[r2SCAN with spin–orbit coupling] TaV2Au2 [I4/mmm]: orbital moments (spins along [1 −1 0], V) = -0.067 μB, orbital moments (spins along [1 −1 0], Au) = 0.007 μB
[r2SCAN with spin–orbit coupling] ThFe2SiC [Cmcm]: orbital moments (spins along a, Fe) = 0.054 μB